Calculated properties

monoclinic yttrium trinitrate (P21/c) was studied in r2SCAN+rVV10, where its theoretical density equals 2.88 g/cm³, its decomposition energy (negative if stable) equals -96 meV per atom and its cohesive energy (E_coh) equals 4.50 eV per atom. Within PBEsol, trigonal O9Sr4Ta2 (P-3c1) (compare: structure) is found to have a V_PBEsol of 15.02 Å³ per atom and a PBEsol formation enthalpy ΔHf at 0 K of -3.043 eV per atom. Within r2SCAN, orthorhombic Cd4Dy (Imma) is found to have a theoretical density of 8.83 g/cm³, a decomposition energy (negative if stable) of 24 meV per atom and a density of states at the Fermi level of 0.55 per eV per atom. Within HSE06, Li32Ta31NbO64 (P-6m2) is found to have a theoretical band gap Eg of 2.7 eV.